First-principles data

r²SCAN+rVV10 + SOC run on an adatom of H on free-standing monolayer 1T-HfSe2 (remark: the same atoms are lower as another defect; such values missed their lab check) finished: trap level E_t − E_v (+/−) = 0.62 eV, trap depth E_c − E_t (+/−) = 0.16 eV, ε(+1/-1) vs. vacuum = -5.09 eV
dielectric-dependent range-separated hybrid r²SCAN run on substitutional Y on the W site next to S vacancy in freestanding 2H-WS2 monolayer (remark: such values missed their lab check) finished: trap level E_t − E_v (+/0) = 0.35 eV, trap depth E_c − E_t (+/0) = 2.58 eV, ε(+1/0) vs. vacuum = -6.08 eV, trap level E_t − E_v (0/−) = 1.35 eV, trap depth E_c − E_t (0/−) = 1.58 eV, ε(0/-1) vs. vacuum = -5.08 eV
HISS run on HfO2 (hafnium oxide) [Pca21, orthorhombic], Ta at the Hf position (TaHf), spin-polarized, total moment 1 μB at charge state -4 and 0 μB at charge state -5 (remark: an unsure charge correction; the host itself traps this carrier about as well; this method missed its lab check) finished: trap level E_t − E_v (4−/5−) = 6.52 eV, trap depth E_c − E_t (4−/5−) = 0.45 eV
DFT-HSE06 run on C [Fd-3m, cubic], Cl at a substitutional site (ClC) (remark: a charge may not be stable; the host's gap may be too narrow) finished: trap level E_t − E_v (−/2−) = 5.27 eV, trap depth E_c − E_t (−/2−) = 0.03 eV